DFT-HSE06 predicts that AuCuAlInTe₄ (C2) (remark: doubtful: it includes the strain energy of another functional's geometry) has an energy relative to the composition-weighted average of AuCuIn₂Te₄ and AuCuAl₂Te₄ in their I4̄ forms of 3.445 meV atom⁻¹.
vdW-DF3-opt2 gives ordered AuCuAl₁.₅In₀.₅Te₄ (C2) (remark: doubtful: it includes the strain energy of another functional's geometry) an energy relative to the composition-weighted average of AuCuIn₂Te₄ and AuCuAl₂Te₄ in their I4̄ forms of 5.979 meV atom⁻¹.